Computed values

* near-interface N dangling bond with mixed back bonds (two Si, one Ga) for Si3N4 on polar-oriented GaN, 1.4 Å into the amorphous Si3N4 from interface 1, the Ga face, (0001), of GaN against Si3N4: r²SCAN (remark: one site in one model; shallow levels aren't counted; the carrier is trapped on other atoms nearby) stable charge with the Fermi level at the VBM of GaN 0.00 e, stable charge with the Fermi level at the CBM of GaN -1 e
* interstitial O near the interface of Al2O3 on GaN(0001), 2.2 Å into the GaN from interface 1, the Ga face, (0001), of GaN against Al2O3, bonded to 4 Ga at charge +2, bonded to 3 Ga at charge -2: HSE (remark: one site in one model; shallow levels aren't counted; includes a wider rearrangement of the stack; the defect moves or rebonds away from this site; its depth differs with its charge) stable charge with the Fermi level at the VBM of GaN 2 e, stable charge with the Fermi level at the CBM of GaN -2 e
* Ga-site vacancy close to the Al2SiO5/GaN(0001) interface, 6.1 Å into the GaN from interface 1, the Ga face, (0001), of GaN against Al2SiO5, at a site bonded to 4 N: r²SCAN (remark: one site in one model; shallow levels aren't counted; the defect moves or rebonds away from this site) stable charge with the Fermi level at the VBM of GaN 3 e, stable charge with the Fermi level at the CBM of GaN -3 e